- ordered Ba0.5Ca1.5ZnNSb in Pm: MACE-MPA-0 (machine-learned potential) E_form -0.76 eV/atom
- RuCu4Ni4 in I4/mmm: DFT-PBEsol E_form 0.14 eV/atom
- ordered InP0.6Sb0.4 in C2: r2SCAN+D3(BJ) (remark: doubtful: it includes the strain energy of another functional's geometry) E_form -0.28 eV/atom
- Ti2W2CoPt3Si8 in C2/m: DFT-PBEsol E_form -0.48 eV/atom